DFT results

Compound & Space group & Method & Result \\
\hline
Zn-Ga-Al compound Zn$_{3}$Ga$_{2}$Al & P6$_{3}$/mmc & r2SCAN & density 6.37 g/cm³ \\
Zr$_{3}$Rh$_{4}$Ge$_{4}$ (zirconium rhodium germanide) & Immm & r2SCAN & mean Bader basin volume (Zr) 14.2 Å³; mean Bader basin volume (Rh) 17.9 Å³; mean Bader basin volume (Ge) 16.8 Å³ \\
La6BiP2Se3 & C2/m & r²SCAN+rVV10 & states at Fermi level with spin-orbit coupling 0.39 per eV per atom \\
La-Mg-Bi compound LaMg$_{2}$Bi$_{3}$ & Pmc2$_{1}$ & r²SCAN+rVV10 & states at Fermi level with spin-orbit coupling 0.13 per eV per atom \\
FeHfCl6 & C2/c & r²SCAN+U+rVV10 & gap slope with pressure -53.1 meV/GPa; calculated gap slope with log volume 0.87 eV; calculated least direct gap slope with log volume 0.70 eV; log moment slope with log volume 0.00; hydrostatic bulk modulus 16.3 GPa \\
Zr$_{4}$InC$_{2}$ (zirconium indium carbide) & R$\bar{3}$m & r2SCAN & unscreened plasma energy of free electrons 3.54 eV; least unscreened plasma energy over polarisations 1.84 eV; lowest plasmon 15.89 eV; sunlight absorbed by an opaque piece 49 %; daylight through a 10 nm film 30 %; width of hyperbolic range 0.00 eV \\
LaPtO3 & Pbcm & r²SCAN shifted to the HSE06 gap & onset of direct absorption at 10 per μm 1.13 eV; efficiency of an ideal solar cell 0.5 μm thick by direct absorption 29.6 % \\
ZrTiMo & Imma & r2SCAN & elastic constant (C11) 252 GPa; elastic constant (C12) 90.0 GPa; elastic constant (C13) 132 GPa; elastic constant (C22) 202 GPa; elastic constant (C23) 114 GPa; elastic constant (C33) 196 GPa \\
Ba$_{2}$CuLa$_{4}$O$_{10}$Pt & Cmmm & r2SCAN & effective density of valence states at 300 K 3.2e+20 per cm³; distance to the next valence band of its spin 0.01 eV; distance to the valence top of the other spin 0.06 eV \\
C$_{32}$H$_{28}$N$_{4}$NiO$_{8}$ & P$\bar{1}$ & HSE06 & calculated band gap 3.6 eV \\
Pd$_{2}$BiAs (palladium bismuth arsenide) & P2$_{1}$/c & r2SCAN & volume 20 Å³ per atom \\
Hf-Co-Ga compound Hf$_{6}$CoGa$_{2}$ & P$\bar{6}$2m & r2SCAN & hydrostatic bulk modulus 127 GPa \\